Computed values

oxygen vacancy near the a-SiO2/a-InGaZnO4 interface, interface 1, depth 3.2 Å into a-SiO2, 2 silicon neighbors by TASK (remark: one site in one model; includes a wider rearrangement of the stack; not converged with the cell's size; the same calculation in HSE06 missed its lab check) => U_eff (q = +1) -2.88 eV
In-Ga-Zn oxide (amorphous, 2:1:3 metal atomic ratio), Ga atom (bonded to 5 O at 1.86 to 2.33 Å), pristine, quenched model 1 by r2SCAN with semicore states (remark: such values missed their lab check; a learned potential made the glass) => ⁷¹Ga quadrupolar coupling constant C_Q -18.3 MHz
ZrO2 (polar orthorhombic Pca2₁) doped with Y on 6.25% of the cation sublattice and charge-balanced by vacancies on 1.56% of O sites, (001) thin film under -3% epitaxial strain, equal biaxial, one Zr30Y2O63 SQS supercell, single-domain, Cartesian 1 along the longest lattice vector of the polar cell, 3 along +P with fluorite as the zero of polarization by r²SCAN (remark: not checked against measurements) => C11 432 GPa, C22 378 GPa, C33 416 GPa, C23 155 GPa, C13 141 GPa, C12 209 GPa
In-Ga-Zn oxide (amorphous, 2:2:1 metal atomic ratio), O atom (bonded to 1 In, 2 Ga and 1 Zn; 3.78 Å from the defect) at interstitial H (charge +1; as a hydroxyl; nearest metals In at 2.4 Å, In at 2.6 Å, Ga at 2.7 Å, In at 3.1 Å and In at 3.3 Å) by HSE06 on r2SCAN geometries (remark: such values missed their lab check; a learned potential made the glass; includes a lasting rearrangement of the glass) => ¹⁷O quadrupolar coupling constant C_Q -2.46 MHz
wurtzite ZnO with Mg on 16.7% of the cation sites, (0001) film at 0% biaxial strain, one quasi-random Zn40Mg8O48 cell by LDA (remark: not checked against measurements) => piezoelectrically stiffened longitudinal sound velocity along the c axis 6.72 km/s
rutile phase of TiO2, (101)-oriented film under +1% biaxial strain, space group P1 by GGA-PBEsol (remark: not checked against measurements; its symmetry isn't settled) => strain energy relative to the unstrained cell 6.5 meV per formula unit, average in-plane stress (tensile positive) 3.2 GPa
cyclo[C(CCH)CCHCHCH]* + O* → cyclo[C(CCH)CCCHCH]* + OH* on Ir(211) by rev-vdW-DF2 (remark: this method missed its lab check; the barrier may be too low, as DFT didn't follow the whole path) => activation energy relative to the separately adsorbed reactants 1.90 eV
adsorbate-free Rh (111) facet, surface Rh atom (bonded to 9 Rh, and to Al of the adsorbate; level with the adsorbate-free surface's top heavy atom) beside intact adsorbed AlMe2Cl, surface coverage 1.01 nm⁻² by r2SCAN on r2SCAN+rVV10 geometries (remark: partly dissociated, with a bond stretched by over 18%; at best metastable, as a reacted form is lower) => ground-state Bader charge of Rh -0.47 e, Bader charge of Rh with the core hole (hole charge included) -0.50 e
aqueous-phase NCS⁻, singlet; ligand, in any protonation state: thiocyanate by ωB97M-V/SMD//B3LYP-D4 with no outer waters => IAO-derived charge q on the most negatively charged ligating atom -0.61 e
free-standing (110) slab of polar orthorhombic (Pca21) Hf0.5Zr0.5O2 with 8 cation layers, polarization along c, alternating Hf and Zr planes, 1 O replaced by NH per 37 Å² cell on each surface by r2SCAN+rVV10 (remark: not checked against measurements) => surface stress σ_s parallel to the 5.06 Å side of the cell (+ tensile, − compressive) -3.02 N/m, surface stress perpendicular to the 5.06 Å cell edge (tensile positive) 0.50 N/m, magnitude of the surface stress f_xy (x along the 5.06 Å cell edge) 0.02 N/m
gas-phase dissociative electron attachment e⁻ + tBuNH2 → tBu + NH2⁻, parent molecule: tert-butylamine by PBE0-D3(BJ)//ωB97X-D3(BJ) (remark: not checked against measurements) => thermochemical onset at 0 K 2.86 eV
the reaction Pt(MeCp)* → Pt(cyclo[C(CH2)CHCHCHCH])* + H* on Si-terminated PtSi(011) (axes b < a < c) by r2SCAN+rVV10//rev-vdW-DF2 (remark: this method puts whole depositions too far uphill) => reaction energy with each species adsorbed separately -1.09 eV
gas-phase formation of MoBr3I and HBr from MoBr4 and HI by protonolysis by transition-state theory with Eckart tunneling on PBE0-D3(BJ)//ωB97X-D3(BJ) (remark: the same calculation in ωB97M-V missed its lab check on rates) => log10(k_∞/cm³ molecule⁻¹ s⁻¹) at 100 °C -19.6, log10(k_∞/cm³ molecule⁻¹ s⁻¹) at 200 °C -18.2, log10(k_∞/cm³ molecule⁻¹ s⁻¹) at 300 °C -17.2, log10(k_∞/cm³ molecule⁻¹ s⁻¹) at 400 °C -16.5
copper (space group Fm-3m, #225), open ledge with line direction [11-2] on the (111)-oriented surface, unreconstructed monatomic step, vicinal (132) surface, terrace width 5.0 Å, Cu atom with coordination number 8 (cutoff 3.03 Å) by GGA-PBEsol => z − z_bulk (z along the outward normal of the vicinal surface) -0.08 angstrom, mean bond-length relaxation (d − d_bulk)/d_bulk -1.3 %, centre of the occupied d band (ε_d − E_F) -2.50 eV
the antiphase boundary on (0 1 1) with displacement vector 1/2[1 0 0] in fluorite AuAl2 by PBEsol + Landauer transport (remark: the same calculation in r2SCAN missed its lab check on pure metals' clean boundaries) => specific resistance (resistance × area) 0.586 fΩ m², mean electron reflection probability 29.7 %, areal Landauer conductance 0.5079 ×10¹⁵ S/m²
free pair of neutral phosphorus and zinc atoms, lowest electronic state found, relative to the separated-atom limit by scalar-relativistic LDA (remark: not checked against measurements) => interaction energy at a separation of 0.5 Å 870.4 eV, interaction energy at a separation of 0.6 Å 499.8 eV, interaction energy at a separation of 0.7 Å 280.4 eV, interaction energy at a separation of 0.8 Å 161.5 eV, interaction energy at a separation of 0.9 Å 97.48 eV, interaction energy at a separation of 1 Å 61.45 eV
4H-carborundum, point defect Se_{C}, 4H polytype, hexagonal C site, neutral charge state, defect concentration 1 × 10²⁰ cm⁻³, T = 300 K, within the RTA by PBEsol (partly with r2SCAN force constants) + T-matrix and Boltzmann transport (remark: the same calculation in r2SCAN missed its lab check; from a small supercell, whose images affect the defect strongly) => frequency up to which the spectral thermal conductivity integrates to 50% of κ_lat 2.3 THz, mean free path below which phonons carry 50% of the heat 1500 nm
non-crystalline InGaZnO4, Zn atom (bonded to 4 O; 2.95 Å from the defect) at interstitial H (charge +1; as a hydroxyl; nearest metals Ga at 2.4 Å, Zn at 2.5 Å, Zn at 2.7 Å, Zn at 2.8 Å and Ga at 2.9 Å) by HSE06 on r2SCAN geometries (remark: such values missed their lab check; a learned potential made the glass; includes a lasting rearrangement of the glass) => QCC C_Q for Zn-67 -15.2 MHz
the reaction AlH2(Me-amd)* → AlH2* + Me-amd* on Al-terminated RuAl(100), Me-amd: N,N'-dimethylacetamidinate by harmonic transition-state theory on rev-vdW-DF2 (remark: this method missed its lab check on barriers; the saddle is mainly another motion than the bond's breaking) => 200 °C forward rate constant, log10(k/s⁻¹) 7.2, 300 °C forward rate constant, log10(k/s⁻¹) 8.1, 400 °C forward rate constant, log10(k/s⁻¹) 8.8, log10 of the reverse rate constant in s⁻¹ at 300 °C, per site at unit coverages 7.8, log10 of the probability of reaction per surface impingement from the gas at 300 °C 0.0
gaseous SnFBr2⁻, singlet, anion of: dibromofluorotin by ωB97X-D3(BJ) => ZPVE 0.078 eV
Ag (space group Fm-3m), In-Zn pair (In on Ag's site and Zn on Ag's site), 108-site supercell, 4.13 Å apart, on lattice sites 4.11 Å apart, sharing 4 host neighbours by r²SCAN => relaxation volume change ΔV_rel on pairing 1.1 Å³, largest shift in position of any host atom 0.04 angstrom, QTAIM atomic charge q(In) 0.47 e, d_min(In-Ag) 2.92 angstrom, off-centre shift of indium relative to its lattice site 0.01 angstrom, QTAIM atomic charge q(Zn) 0.33 e
interstitial H near the interface of SiO2 on Si0.75Ge0.25(110) strained to Si, 8.5 Å into the Si0.75Ge0.25 from interface 2, bonded to 2 Si at charge +1, bonded to 1 Si at charge -1 by HSE (remark: one site in one model; a metastable level; this method missed its lab check) => ε(0/-1) − E_VBM, a-SiO2 4.08 eV, energy from the 0/-1 transition level up to the amorphous SiO2 CBM 3.39 eV
moly disilicide (space group I4/mmm, #139), freestanding nanowire (growth direction [100], diameter 1.65 nm), 51 atoms/cell, cell formula Mo17Si34 by r²SCAN (remark: magnetic here, unlike the bulk, perhaps spuriously; functionals differ widely on its moments; its moments gain little, and may vanish with more k-points; another spin state competes) => density of states at the Fermi level 0.316 states/(eV atom)
bare monoclinic-phase HfO2 (001) substrate, Cl atom (in BCl2; bonded to B, and to Hf of the surface) of reacted BCl3 (split into BCl2 (on Hf and O) and Cl (on Hf)), surface coverage 0.95 nm⁻² by HSE06 ΔSCF on r2SCAN+rVV10 geometries (remark: not checked against measurements; the surface is metastable, as it has a lower form; other products may be lower) => ΔBE(Cl 2p3/2) vs. Cl bonded to B in BCl3(g) -1.66 eV